Calculated properties

Task: estimate the r²SCAN result for orthorhombic rubidium titanium phosphide (Rb2TiP2) (space group Ibam).
Answer: electron DOS mass 2.31 m_0, density of states effective mass of holes mdh 0.99 m_0, minimum interband spacing to the next-higher band over near-edge electron states 0.03 eV, lightest principal electron mass 1.55 m_0, heaviest principal electron mass 3.88 m_0 and energy of the lowest opposite-spin conduction state above the conduction band minimum 0.00 eV

Task: estimate the HSE06+D3 result for Cu2GeTe2S (space group Cmc21).
Answer: net spin moment 0.00 μ_B/atom

Task: estimate the r²SCAN result for orthorhombic intermetallic LaNiAl4 (space group Pmma).
Answer: net spin moment 0.00 μ_B/atom

Q: What does r²SCAN give for tetragonal intermetallic Sc2Cu2In (space group P4/mbm)?
A: The ΔHf is -0.42 eV/atom.

Task: estimate the r²SCAN result for Li3Cu3Al2 (space group R3m).
Answer: shear elastic modulus 41 GPa and Young modulus 103 GPa

Task: estimate the r²SCAN result for orthorhombic zirconium molybdenum germanide (ZrMoGe) (space group Pnma).
Answer: equilibrium crystal shape (ECS) elongation 1.06, flatness of the Wulff construction 1, Wulff area ratio A_{hkl}/A_total for the dominant form 27.6 %, surface energy weighted by Wulff facet area fractions 2.11 J/m^2, 5 nm particle formation energy -0.358 eV/atom and ECS sphericity 0.95

Task: estimate the r²SCAN result for the (001) surface of NpRuGa2 (space group P21/m).
Answer: surface energy per unit area 1.18 J/m^2

Task: estimate the r²SCAN result for the (1 0 1) facet of orthorhombic magnesium molybdenum oxide (Mg3Mo2O9) (space group Pnma).
Answer: surface energy per unit area 0.67 J/m^2